Simulation summary

compound & symmetry & system & theory & remark & result \\
\hline
gas-phase ion-pair formation e⁻ + Ru(EtCp)(CO) → Ru(CO)⁺ + EtCp⁻ + e⁻ & - & - & B2GP-PLYP-D3(BJ)//ωB97X-D3(BJ) & not checked against measurements & thermochemical threshold energy at 0 K 9.77 eV \\
a-InGaZnO$_{4}$ & - & O atom (bonded to 1 In, 1 Ga and 2 Zn; 2.85 Å from the defect) at an O vacancy holding one H (charge -1; as H on metal; the missing O was bonded to 1 In, 1 Ga and 1 Zn; nearest metals In at 1.8 Å, Zn at 1.9 Å, Ga at 2.1 Å, In at 2.7 Å and In at 3.5 Å) & DFT-r2SCAN & not checked against measurements; a learned potential made the glass; it may ionize in a larger cell; metals trap two of the electrons, and in HSE06 such forms are almost never as stable as charge +1; without the cell's charged background, about 0.2 eV higher per unit of positive charge; with the core hole its sign may differ & initial-state O 1s binding-energy shift (relative to its element's mean in the defect-free film) -0.37 eV; initial-state O 1s binding-energy shift (relative to the same atom without the defect) -0.28 eV \\
clean tungsten (110) surface & - & tetrakis(dimethylamido)hafnium adsorbed on a full inhibitor layer of (diethylamino)trimethylsilane (bound by SiMe3(NEt2) → SiC7H18N* + ½ H2; 2.0 per nm²), less one molecule per cell,, 1.48 nm² supercell, gas pressure 10 Pa & transition-state theory on r²SCAN+rVV10 & not checked against measurements; with estimated vibrations & log10 of the equilibrium fractional coverage by the intact molecule, ignoring reactions (250 °C) -1.4 \\
solid Ti2(C4H10Se2)Cl8 (C4H10Se2 has SMILES CC[Se][Se]CC) & - & molecules packed in space group P3121, Z(primitive) = 3 & PBE0-D4//rev-vdW-DF2 & the same calculation in rev-vdW-DF2 missed its lab check on differences between like compounds & static sublimation energy (no vibrations) 128.6 kJ/mol; sublimation enthalpy at 298 K 124.4 kJ/mol; D4 dispersion part of the static sublimation energy 128.2 kJ/mol \\
β-Ga2O3 & C2/m & Er on Ga's site, on the 4i site with 6 O neighbours at a mean 2.00 Å & DD-RSH-CAM & this charge state isn't settled & distance from the Er atom to its nearest neighbour, O (charge +2) 2.09 Å; displacement of the Er atom from the lattice site (charge +2) 0.41 Å; distance from the Er atom to its nearest neighbour, O (charge +1) 2.15 Å; displacement of the Er atom from the lattice site (charge +1) 0.17 Å; distance from the Er atom to its nearest neighbour, O (charge 0) 2.14 Å; displacement of the Er atom from the lattice site (charge 0) 0.12 Å \\
AlN & - & C$_{\mathrm{N}}$–V$_{\mathrm{N}}$ complex, charge state -1, total spin 1/2, point group approx. Cs & DFT-HSE06 & - & net spin on all the Al atoms 0.72 electrons; net spin on all the C atoms 0.00 electrons; net spin on all the N atoms 0.28 electrons \\
AlH$_{2}$Cl adsorbate on Ru(0001) & - & - & r²SCAN+rVV10//rev-vdW-DF2 & the same calculation in rev-vdW-DF2 missed its lab check on binding energies & harmonic free energy of adsorption at 10 Pa (200 °C) -2.84 eV; harmonic free energy of adsorption at 10 Pa (300 °C) -2.59 eV; harmonic free energy of adsorption at 10 Pa (400 °C) -2.34 eV \\
SiClCH₃* → CH₃* + SiCl* on Si-terminated IrSi(011) (b < a < c) & - & - & RPBE//rev-vdW-DF2 & not checked against measurements & reaction energy (each species adsorbed separately) -0.07 eV \\